* AgAl3 (P4/mmm), -3% biaxial strain in the (001) plane: DFT (LDA) lowest q = 0 optical phonon frequency ν_opt (minus sign if imaginary) 76.29 cm-1
* YbC6 (P6_3/mmc), -2.25% biaxial strain in the (0001) plane, other dimensions held: PET-OMat-S (machine-learned potential) lowest q = 0 optical phonon frequency ν_opt (minus sign if imaginary) -54.94 cm-1
* ordered AlP0.5As0.5 (P3m1), +1.5% uniaxial strain along [11-20]: DFT (r2SCAN) lowest q = 0 optical phonon frequency ν_opt (minus sign if imaginary) 52.32 cm-1, orientationally averaged electronic relative permittivity εr,∞ 7.807, zero-frequency electronic refractive index (directional average) 2.794
* RbZn2BO3Cl2 (R32): AM05 lowest q = 0 optical phonon frequency ν_opt (minus sign if imaginary) 41.11 cm-1
* ordered Si0.25Ge0.75 (P-6m2): GFN1-xTB (tight binding) lowest q = 0 optical phonon frequency ν_opt (minus sign if imaginary) 44.16 cm-1
* B2 LaMg (Pm-3m), -1% biaxial strain in the (110) plane: DFT-PBE lowest q = 0 optical phonon frequency ν_opt (minus sign if imaginary) 192.6 cm-1
* AlB2-type TaB2 (P6/mmm): DFT-PBE lowest q = 0 optical phonon frequency ν_opt (minus sign if imaginary) 403.8 cm-1
* Zn2SSe (P-4m2), +1% biaxial strain in the (001) plane: DFT-PBE lowest q = 0 optical phonon frequency ν_opt (minus sign if imaginary) 82.46 cm-1, orientationally averaged electronic relative permittivity εr,∞ 6.634, zero-frequency electronic refractive index (directional average) 2.576
* cubic K3Sb (Fm-3m), at 4 GPa: DFT (LDA) lowest q = 0 optical phonon frequency ν_opt (minus sign if imaginary) 92.99 cm-1
* Li2CuAlN2 (Pmn21): PET-MAD-S 1.6 (machine-learned potential) lowest q = 0 optical phonon frequency ν_opt (minus sign if imaginary) 36.17 cm-1
* In3GaAsSb3 (Amm2): PET-MAD-S 1.6 (machine-learned potential) lowest q = 0 optical phonon frequency ν_opt (minus sign if imaginary) 36.03 cm-1
* LaCu2 (P6/mmm): DFT-PBEsol (remark: doubtful) lowest q = 0 optical phonon frequency ν_opt (minus sign if imaginary) 120.4 cm-1
* TiWTe8 (P422): MACE-MPA-0 (machine-learned potential) lowest q = 0 optical phonon frequency ν_opt (minus sign if imaginary) -47.36 cm-1
* ordered InP0.5As0.5 (P-4m2), +1.6% biaxial strain in the (110) plane: DFT-PBEsol lowest q = 0 optical phonon frequency ν_opt (minus sign if imaginary) 56.34 cm-1
* HfTaSi (Pnma): PET-OMat-S (machine-learned potential) lowest q = 0 optical phonon frequency ν_opt (minus sign if imaginary) 86.50 cm-1
* CuAu-ordered In0.5Ga0.5Sb, +2% biaxial strain in the (001) plane, other dimensions held: DFT-PBEsol lowest q = 0 optical phonon frequency ν_opt (minus sign if imaginary) 45.53 cm-1
* ordered GaTe0.5Se0.5 (P-3m1), -3.6% uniaxial strain along [0001]: MACE-MPA-0+D3(BJ) (machine-learned potential) lowest q = 0 optical phonon frequency ν_opt (minus sign if imaginary) 22.68 cm-1
* In3PAs2 (I-4m2): DFT (LDA) lowest q = 0 optical phonon frequency ν_opt (minus sign if imaginary) 49.44 cm-1
* CrFePtNi (P4mm): PET-OMat-S (machine-learned potential) lowest q = 0 optical phonon frequency ν_opt (minus sign if imaginary) 110.0 cm-1
* ordered Sn0.25Si0.75 (R3m), on the lattice of GeSi3: CHGNet 0.3.0 (machine-learned potential) lowest q = 0 optical phonon frequency ν_opt (minus sign if imaginary) 24.27 cm-1
* double perovskite Cs2AgInF6: MACE-MPA-0 (machine-learned potential) lowest q = 0 optical phonon frequency ν_opt (minus sign if imaginary) 47.61 cm-1
* Sc2O2Se (I4/mmm): AM05 lowest q = 0 optical phonon frequency ν_opt (minus sign if imaginary) 27.95 cm-1
* Cu2NiSn (F-43m): DFT-PBE lowest q = 0 optical phonon frequency ν_opt (minus sign if imaginary) 135.3 cm-1
* HgZn2SeTe2 (P3m1), -3.6% biaxial strain in the (0001) plane: DFT-PBEsol lowest q = 0 optical phonon frequency ν_opt (minus sign if imaginary) 19.53 cm-1